Calculated properties

r²SCAN+rVV10 gives C19H14Cl2O3 (P21, #4) an electron mass (along b) of 2.7 m_e and an electron mass (along a) of 9.8 m_e.

DFT (r2SCAN) gives Ac1 O8 Rb1 S2 (P-1, #2) an electron mass (at 10° from [11−1]) of 0.48 m_e, an electron mass (at 13° from [1−10]) of 0.52 m_e and an electron mass (at 14° from [101]) of 0.53 m_e.

r²SCAN+rVV10 gives C30H24Mo4N6Ni2O14 (P-1, #2) an electron mass (at 5° from the normal to the bc plane) of 2.5 m_e and an electron mass (at 7° from b) of 8.1 m_e.

r²SCAN+rVV10 gives C24H40CoN2Si2 (P-1, #2) an electron mass (at 12° from [101]) of 31 m_e.

r²SCAN+U gives Gd2 Na1 O6 W1 (C2/m, #12) an electron mass (at 19° from the normal to the ab plane) of 4.4 m_e, an electron mass (along b) of 5.4 m_e and an electron mass (at 19° from a) of 8.6 m_e.

r²SCAN+rVV10 predicts that Ag3 As1 Se4 (Pmn21, #31) has an electron mass (along a) of 0.14 m_e, an electron mass (along b) of 0.17 m_e and an electron mass (along c) of 0.17 m_e.

r²SCAN+rVV10 predicts that C4H20N4O6P2Zn (P21/c, #14) has an electron mass (along [10−1]) of 0.80 m_e, an electron mass (along b) of 0.87 m_e and an electron mass (at 6° from [101]) of 3.0 m_e.

DFT (r2SCAN) gives Cu2In2SeS3 (C2) an electron mass (along b) of 0.084 m_e, an electron mass (at 31° from c) of 0.085 m_e and an electron mass (at 31° from the normal to the bc plane) of 0.094 m_e.